Simulation summary

We ran r2SCAN on Ni3Be2Zn [Cmmm, no. 65] and found that its formation energy is -0.32 eV/atom.